Compound	Symmetry	System	Theory	Remark	Result
KZn₂BO₃Br₂	R32	-	PBEsol+U	doubtful	orientationally averaged effective hole mass (harmonic average) 2.164 m₀
Ru$_2$IrNi$_2$Al$_5$	P4mm, tetragonal	+3% uniaxial strain along [100]	DFT-PBEsol	-	EPC constant λ 0.280; electron MFP at 300 K 11.09 nm
CrCu$_5$	Cmmm, orthorhombic	-	PET-OMat-S (machine-learned potential)	-	VRH shear modulus G 49.18 GPa; Young's modulus (Voigt–Reuss–Hill average) 130.7 GPa; ω$_{max}$(Γ) of the simulation cell 255.9 cm^-1; Poisson's ratio ν$_H$ in the Hill approximation 0.329; aggregate compressional wave velocity V$_P$ 4.816 km/s; shear sound speed (polycrystalline) 2.430 km/s
Mg$_3$BN$_3$	P4/mmm, tetragonal	-	MN15-L	doubtful	orientationally averaged effective hole mass (harmonic average) 0.887 m₀
LuRu2Ga2B	P4/mmm	-	DFT (LDA)	-	volume per atom 14.7 Å3/atom
BaFe$_2$C$_2$	I4/mmm, tetragonal	-1.5% biaxial strain in the (001) plane	MACE-MPA-0 (machine-learned potential)	-	lowest q = 0 optical phonon frequency ν$_{opt}$ (minus sign if imaginary) 54.47 cm^-1
NiAlGe	F-43m	at 16 GPa	DFT-PBEsol	-	volume per atom 13.2 Å3/atom
Li2ThSnSe4	P2/m	-	DFT-HSE06	-	calculated bandgap energy 1.32 eV
ScInAl2N4	P-4m2	+1.6% biaxial strain in the (001) plane	DFT-r2SCAN	-	volume per atom 12.7 Å3/atom
LaAuAl	Imm2, orthorhombic	-	PET-OMat-S (machine-learned potential)	-	formation enthalpy -0.78 eV per atom
Ni$_2$In$_3$	P$\bar{3}$m1, trigonal	+1.6% uniaxial strain along [11-20], other dimensions held	AM05	-	calculated bandgap energy 0.00 eV
Fe$_4$Al$_3$GaGe$_4$	I4mm, tetragonal	-	SCAN	-	average DOS within approximately ±0.4 eV of the Fermi level 0.547 states/eV per atom